## KYIn2As2 [Pmm2, #25], 3 GPa
PBE results
a-axis length: 3.889 angstrom
unit-cell parameter b: 4.168 angstrom
c lattice constant: 9.831 angstrom
ρ: 5.288 g/cc
⟨dNN⟩: 2.816 angstrom
d_avg (As site to first-shell neighbours): 3.033 angstrom

## RuWNiAl [F-43m]
PET-OMat-S (machine-learned potential) results
remark: without LO-TO splitting
highest Γ-point phonon frequency: 338 cm^-1

## CrFe3O6 [R3]
CHGNet 0.3.0 (machine-learned potential) results
elastic modulus C44: 58.18 GPa
νH: 0.322
aggregate compressional wave velocity VP: 6.461 km/s
transverse acoustic velocity vT in polycrystalline form: 3.309 km/s
Debye temperature (elastic): 503.5 K

## BaMgTe2O7 [Ama2, #40], under uniaxial strain of +3% in the [100] direction, other dimensions fixed
LAK results
average electron effective mass: 1.01 mₑ